First-principles data

dissociation step *CHCCHCHCCHC → *CCHCHCCHC + *CH on the (101̄1) facet of Ru by r²SCAN+rVV10//rev-vdW-DF2 (remark: not checked against measurements) → reaction energy at infinite separation of the adsorbed species -1.42 eV
BH₂(a) → BH(a) + H(a) on the Mo(321) facet by rev-vdW-DF2 (remark: not checked against measurements) → reaction energy at infinite separation of the adsorbed species -0.11 eV
methylated a-SiO₂ slab modeling SiOCH, bearing 2.8 Si-CH₃ groups and 1.4 OH groups per nm², reaction O-[C3H9Si]* + Hf(NMe2)4 → O-Hf(NMe2)3* + [C3H9Si]NMe2 (Hf(NMe2)4 = tetrakis(dimethylamido)hafnium) at a full inhibitor layer of (dimethylamino)trimethylsilane (bound by SiMe3(NMe2) + H* → SiC3H9* + C2H7N; 0.7 per nm²), slab cell with a surface area of 1.45 nm² by HSE06-D3(BJ)//r²SCAN+rVV10 (remark: not checked against measurements; one patch of a glass that a learned potential made; the slab may have a lower form) → reaction energy from the separated reactants to the adsorbed products -0.77 eV, reaction energy from the separated reactants to the separated products -0.64 eV